formula, symmetry, case, functional, ε∞ (IPA)
Lu2ZrO3F4, C2, "gap: HSE06, wavelength: 589, thickness: 500", r²SCAN with independent particles and HSE06's gap, 3.36